r2SCAN+rVV10 run on fluorinated monoclinic HfO2(-111), with 18.3 F per nm², Cl atom (bonded to Mo; one of 4 alike) of intact adsorbed MoOCl4, coverage 0.76 per nm² (remark: the surface is metastable, as it has a lower form) finished: chlorine–molybdenum bond length = 2.30 Å, perpendicular height above the outermost heavy atom of the adsorbate-free substrate = 1.9 Å
r2SCAN+rVV10 run on H-terminated Si(100)-(2×1) (one H per dimer atom), Cl atom (bonded to Mo, and to Si of the surface) of intact adsorbed MoOCl4, adsorption density 0.85 nm⁻² (remark: partly dissociated, with a bond stretched by over 18%; at best metastable, as a reacted form is lower; a bond of the surface opens) finished: chlorine–molybdenum bond length = 2.74 Å, r(Cl_ads–Si_surf) = 2.15 Å, perpendicular height above the outermost heavy atom of the adsorbate-free substrate = 1.9 Å